Calculated properties

pyrite PdN2 [Pa-3], (001) surface, 9.7 Å film
functional: HISS
theoretical energy gap: 0.72 eV

GeLaORh(100) surface [#129], 8.2-Å-thick slab
functional: WC
remark: doubtful: it includes the strain energy of another functional's geometry
surface energy: 1.44 J/m²

As₂BaO₈V(100) surface [#12], 8.2-Å-thick slab
functional: vdW-DF2
maximum atom-resolved spin moment: 0.217 μ_B

ScRhNiSi3 [C2/m], Sn substituting for Si (3-fold site), 1 in 24
functional: HSE06
mean density of states in a window of roughly ±0.4 eV centred on E_F: 0.288 states/eV per atom

Mg2HgZn2Te5 [Imm2]
functional: HISS
CBM effective mass: 0.15 m0

MoNbW₂ [#71]
functional: r2SCAN
mean density of states in a window of roughly ±0.2 eV centred on E_F: 0.404 states/eV per atom
avg. Fermi velocity v_F: 7.816 10⁵ m/s

Ta2CrFe3 [R-3m], neutral Fe-on-Cr antisite, 24-atom cell, from the pure elements
functional: r2SCAN
formation energy E_f: -0.66 eV

Ga₂Ti₂W [#127]
functional: TPSS
mean density of states in a window of roughly ±0.4 eV centred on E_F: 0.644 states/eV per atom

gadolinium tantalate (GdTaO₄) [#13]
functional: r2SCAN
maximum atom-resolved spin moment: 6.751 μ_B

ZrCo4P2 [P42/mnm]
functional: r2SCAN
remark: doubtful
elastic modulus C44: 113.0 GPa
ν_VRH: 0.268
v_L (polycrystal): 6.244 km s⁻¹
transverse wave speed c_T in a polycrystalline solid: 3.515 km s⁻¹
elastic Debye temperature θ_D: 508.1 K

BeCdSe₂(100) surface [#33], 10.1-Å-thick slab
functional: HSE06
average distance from each atom to its closest neighbor: 2.288 angstrom
slab thickness between the outermost nuclei: 8.498 angstrom
minimum interatomic distance: 2.103 angstrom

C₅Si₃TiW [#156], B_C defect (next to 1 Si and 3 Ti), 1 of 20 replaced
functional: r2SCAN
remark: doubtful: the cells may differ in a second way, such as a distortion that only some of them made, so their differences needn't come from the stated change
energy of substitution: 1.82 eV